DFT results

Na2ZrI6 (R-3), I vacancy | the study of a defect in DD-RSH-CAM (with r2SCAN+rVV10's lattice and size correction) | distance of the deepest charge transition level from the closer band edge, calculated with DD-RSH-CAM: 1.10 eV | E_C − E_D of the anion vacancy (DD-RSH-CAM): 1.10 eV
cubic Ba6ZrO8 (Fm-3m), Hf_Ba center | the study of a defect in DD-RSH-CAM (with r2SCAN's lattice and size correction) | distance of the deepest charge transition level from the closer band edge, calculated with DD-RSH-CAM: 0.64 eV
tetragonal MgHgSn2P4 (I-4), Co_i center | the study of a defect in DD-RSH-CAM (with r2SCAN+rVV10's lattice and size correction) | distance of the deepest charge transition level from the closer band edge, calculated with DD-RSH-CAM: 0.02 eV
cubic Ba6ZrS8 (Fm-3m), V_S center | the study of a defect in DD-RSH-CAM (on r2SCAN+rVV10's structures) | distance of the deepest charge transition level from the closer band edge, calculated with DD-RSH-CAM: 1.20 eV | E_C − E_D of the anion vacancy (DD-RSH-CAM): 0.30 eV